Calculated properties

When methoxo(methyl)bis(methylcyclopentadienyl)hafnium adsorbed on a full inhibitor layer of (dimethylamino)trimethylsilane (bound by SiMe3(NMe2) + H* → SiC3H9* + C2H7N; 2.8 per nm²) on amorphous SiO2 with 4.1×10¹⁴ OH/cm² (lateral cell area: 1.45 nm²) is calculated with HSE06-D3(BJ)//r2SCAN+rVV10 (remark: not checked against measurements; one patch of a glass that a learned potential made; the slab has a lower form), the molecular adsorption energy (negative if bound) is -0.78 eV.